DFT results

Formula & Space group & Case & Method & Result \\
\hline
scheelite GeHfO4 & - & - & r2SCAN+rVV10 & adhesion energy per unit area on Al(111) calculated with r2SCAN+rVV10 1.91 J m-2; r2SCAN+rVV10 interfacial energy with Al(111) 0.62 J m-2; W_ad/W_coh with Al(111) (r²SCAN+rVV10) 0.87 \\
La10O3Si8 & No. 191 & - & r2SCAN+rVV10 & adhesion energy per unit area on Al(111) calculated with r2SCAN+rVV10 1.66 J m-2; W_ad/W_coh with Al(111) (r²SCAN+rVV10) 0.755 \\
AlB2-type Si2Th & - & partner: Al(111), face: (1 1 0) & r2SCAN+rVV10 & adhesion energy per unit area on Al(111) calculated with r2SCAN+rVV10 1.52 J m-2; W_ad/W_coh with Al(111) (r²SCAN+rVV10) 0.69; r2SCAN+rVV10 interfacial energy with Al(111) 0.73 J m-2 \\
Ge2LaMg6 & No. 123 & - & r2SCAN+rVV10 & adhesion energy per unit area on Al(111) calculated with r2SCAN+rVV10 1.39 J m-2; W_ad/W_coh with Al(111) (r²SCAN+rVV10) 0.636 \\
NdAu2Al2 & P4/nmm & - & r2SCAN+rVV10 & adhesion energy per unit area on Al(111) calculated with r2SCAN+rVV10 2.07 J m-2; r2SCAN+rVV10 interfacial energy with Al(111) 0.51 J m-2; W_ad/W_coh with Al(111) (r²SCAN+rVV10) 0.946 \\